Simulation summary

PbLaMgTaO6 (space group R3, #146) | an optimally tuned hybrid with spin-orbit coupling | computed band gap: 4.83 eV
CsTbBr4 (space group P-1) | HSE06 (remark: 4f levels left out) | computed band gap: 4.91 eV
Gd16Si8O37 (space group P1, #1), (011)-oriented surface | r2SCAN | specific surface energy: 0.89 J/m2
CaYThSb3 (space group Imm2, #44) | r2SCAN | net spin moment: 0.00 μB/atom
RaSi2S5 (space group Fd-3m) | r2SCAN | volume per atom: 26.5 A^3/atom
Cu2CdGeTeSe3 (space group Cm, #8), (001)-oriented surface | r2SCAN+rVV10 (remark: from the mean of two faces 0.3 eV apart) | depth of the conduction band minimum below the vacuum level in semilocal DFT: 4.61 eV | semilocal ionisation potential IP = E_vac − EV: 4.74 eV
iron monoaluminide (FeAl) (space group P4/mmm, #123), (101)-oriented surface | r2SCAN | specific surface energy: 1.65 J/m2
Sc2CuAl3 (space group R-3m, #166), (10-11)-oriented surface | r2SCAN | specific surface energy: 1.54 J/m2
SrCaNCl (space group Imma, #74) | r2SCAN+rVV10 | volume per atom: 20.6 A^3/atom
Ba4ZrAs4 (space group P42/nmc, #137) | r2SCAN+rVV10 | bulk modulus: 40 GPa
La2Ir2O7 (space group Fd-3m, #227), double counting: following, kelvin: 600 | r2SCAN+DMFT at 600 K | magnetic-ion contribution to the states at the poorer edge of the DMFT gap (0 if there is no gap or a wide band sets it): 0.00 %
Ni7Si2 (space group P-31m, #162) | r2SCAN | shear modulus G: 116 GPa | modulus of elasticity in tension: 300 GPa
NdGeC6 (space group P6/mmm), (0001) surface | r2SCAN+D4 | specific surface energy: 0.20 J/m2
Ba3AgCdS3F3 (space group P-4m2, #115) | G₀W₀@r2SCAN (with r2SCAN's spin-orbit coupling added) | minimum vertical band gap from one-shot GW with spin-orbit coupling: 3.02 eV | computed Eg,dir − Eg (G0W0+SOC): 0.00 eV
Sr2Ca2Be3(SO4)F12 (space group P-4m2, #115) | r2SCAN+rVV10 | volume per atom: 12.8 A^3/atom
SrLaMg2O3F3 (space group Pmc21, #26) | HSE06 | net spin moment: 0.00 μB/atom